Computed values

formula  symmetry  case  theory  result
rhombohedral SrB$_{2}$PbO$_{6}$  R$\bar{3}$, no. 148  -1.5% isotropic strain within the (0001) plane  GGA-PBEsol  E$_{strain}$ 3.469 meV/atom; average in-plane stress (σ$_{xx}$ + σ$_{yy}$)/2 (tensile > 0) -2.788 GPa
trigonal NiGe$_{4}$  P3$_{1}$21, no. 152  +2% isotropic strain within the (0001) plane  SevenNet-0 (machine-learned potential)  E$_{strain}$ 3.131 meV/atom; average in-plane stress (σ$_{xx}$ + σ$_{yy}$)/2 (tensile > 0) 1.452 GPa
rhombohedral In$_{2}$Al$_{5}$P$_{5}$Sb$_{2}$  R3m, no. 160  ε_[11$\bar{2}$0] = -1.5%, uniaxial  GGA-PBEsol  E$_{strain}$ 1.684 meV/atom; uniaxial stress (tension positive) -1.457 GPa
trirutile MgBi$_{2}$O$_{6}$  -  ε_[110] = +1.5%, uniaxial  TM  E$_{strain}$ 1.817 meV/atom; uniaxial stress (tension positive) 3.486 GPa